| crystal | space group | theory | remark | result | experiment |
|---|---|---|---|---|---|
| ScHf3Fe8 | R3m | DFT (r2SCAN) | - | calculated band gap 0.00 eV | - |
| Ti(SeO3)2 | P21/c | r2SCAN shifted to the HSE06 gap | - | onset of direct absorption at 1 per μm 4.18 eV; calculated onset above band gap 0.15 eV; onset of direct absorption at 10 per μm 4.28 eV; direct absorption at 589 nm 0.00 per μm; efficiency of an ideal solar cell 0.5 μm thick by direct absorption 0.0 % | - |
| MnRu2Ir5 | I4/mmm | DFT (r2SCAN) | - | formation energy -0.14 eV per atom | - |
| Rh4Sb | I4/m | DFT (r2SCAN) | - | volume 14.8 Å³ per atom | - |
| Ti2Fe3Zn | P63/mmc | DFT (r2SCAN) | - | magnetic moment 0.57 μB per atom | - |
| TiZn2Ga | P4/mmm | DFT (r2SCAN) | - | states at the Fermi level per eV per atom of its element (Ti 3d) 1.02; states at the Fermi level per eV per atom of its element (Zn 3d) 0.011; states at the Fermi level per eV per atom of its element (Ga 4s) 0.004; states at the Fermi level per eV per atom of its element (Ga 4p) 0.13 | - |
| Ba2CaPdO6 | Fm-3m | DFT (r2SCAN) | - | field gradient Vzz (Ba) 0.00 ×10²¹ V/m²; field gradient Vzz (Ca) 0.00 ×10²¹ V/m²; field gradient Vzz (Pd) 0.00 ×10²¹ V/m²; field gradient Vzz (O) 8.79 ×10²¹ V/m²; field gradient's asymmetry (O) 0.00; quadrupole coupling size (O) 5.44 MHz | - |
| ScRuIn2 | Cmcm | DFT (r2SCAN) | - | unscreened plasma energy of free electrons 3.58 eV; least unscreened plasma energy over polarisations 3.27 eV; lowest plasmon 13.67 eV; sunlight absorbed by an opaque piece 47 %; daylight through a 10 nm film 20 %; width of hyperbolic range 0.00 eV | - |
| CaScPt | P4/nmm | DFT (r2SCAN) | metallic, and in good metals electrons carry most of the heat | bulk over shear modulus 4.25; longitudinal sound speed 3.51 km/s; transverse sound speed 1.49 km/s; mean sound speed 1.68 km/s; Debye temperature 172 K; minimum lattice thermal conductivity 0.43 W/(m K) | - |
| Pd2Te3 | Cmcm | r2SCAN+rVV10 shifted to the HSE06 gap | - | calculated onset above band gap 0.58 eV; onset of direct absorption at 10 per μm 1.30 eV; direct absorption at 589 nm 35 per μm; efficiency of an ideal solar cell 0.5 μm thick by direct absorption 9.9 % | - |
| C12H28N4O2P2 | P-1 | r2SCAN+rVV10 | - | electron mass (at 7° from b) 5.7 m_e; electron mass (at 9° from the normal to the bc plane) 22 m_e | - |
| MgIr6Ga5 | Cmmm | DFT (r2SCAN) | - | elastic constant (C44) 104 GPa; elastic constant (C55) 104 GPa; elastic constant (C66) 101 GPa | - |
| LaTaNbRu2 | I-4m2 | DFT (r2SCAN) | - | electrons per atom (filled shells, Nb 4d) 4.1; band centre from the Fermi level (filled shells, Nb 4d) -2.37 eV; electrons per atom (filled shells, Ru 4d) 7.3; band centre from the Fermi level (filled shells, Ru 4d) -2.63 eV | - |
| BaYCuSeS2 | Cmcm | DFT (r2SCAN) | - | electrons per atom (filled shells, Ba 5p) 6.0; band centre from the valence band top (filled shells, Ba 5p) -13.05 eV; electrons per atom (filled shells, Y 4d) 1.9; electrons per atom (filled shells, Cu 3d) 9.7; band centre from the valence band top (filled shells, Cu 3d) -1.82 eV; electrons per atom (filled shells, Se 4p) 5.0 | - |
| Sc2NiZn | P4/mmm | DFT (r2SCAN) | - | permittivity at 633 nm (ε1) 0.92; permittivity at 633 nm (ε2) 7.7 | - |
| ScNi9Sb2 | P4/mmm | DFT (r2SCAN) | - | interband ε2 (3 eV) 11; interband ε2 (5 eV) 8.2 | - |
| TiCuZn | P4/nmm | DFT (r2SCAN) | - | mean Bader charge (Cu) -0.70 e; mean Bader charge (Zn) 0.05 e | - |
| Li3AmTe3 | R-3 | r2SCAN+rVV10 | - | sizes of spin moments (with spin-orbit coupling, Am) 6.01 μB; net spin moment (with spin-orbit coupling) 5.91 μB per formula unit | - |
| TlIO3 | R3m | DFT (r2SCAN) | - | shear modulus 14.6 GPa; Young's modulus 37.2 GPa; Poisson ratio 0.27; density 6.79 g/cm³; hydrostatic bulk modulus 25.9 GPa; universal anisotropy index 0.48 | density = 6.8 g/cm³ (trigonal) |
| Ba2IrGa | R3m | r2SCAN+rVV10 | - | permittivity at 633 nm (ε1) -0.09; permittivity at 633 nm (ε2) 11 | - |
| C2H5BrN6PbS | P21/c | r2SCAN+rVV10 | - | field gradient Vzz (Br) 7.09 ×10²¹ V/m²; field gradient's asymmetry (Br) 0.68; quadrupole coupling size (Br) 52.9 MHz; highest NQR line (Br) 28.5 MHz | - |
| Ba3Ag2Ga4 | C2/m | DFT (r2SCAN) | - | plasma frequency 2.59 eV; rms Fermi velocity 3.89 ×10⁵ m/s; resistivity times mean free path 31.9 ×10⁻¹⁶ Ω m²; lowest plasma frequency 1.13 eV; highest plasma frequency 3.56 eV; resistivity times mean free path along best axis 17.9 ×10⁻¹⁶ Ω m² | - |
| Cu6SnWS8 | P-4m2 | DFT (r2SCAN) | - | wavelength (dip in reflectance) 600 nm; reflectance (dip in reflectance) 35 % | - |
| Pd3SnSb | Cm | DFT (r2SCAN) | - | states at the Fermi level 0.36 per eV per atom | - |